At the HSE06 on r2SCAN geometries level, an O atom (bonded to 3 In; 2.78 Å from the defect) at an O vacancy holding one H (charge -1; as H on metal; the missing O was bonded to 3 In and 1 Ga; nearest metals Ga at 1.9 Å, In at 2.6 Å, In at 2.7 Å, In at 3.1 Å and Ga at 3.2 Å) in low-density amorphous InGaZnO4 (5.53 g/cm³) (remark: such values missed their lab check; a learned potential made the glass; metals trap two of the electrons, and in HSE06 such forms are almost never as stable as charge +1; includes a lasting rearrangement of the glass) shows a quadrupole coupling C_Q of ¹⁷O of 4.96 MHz.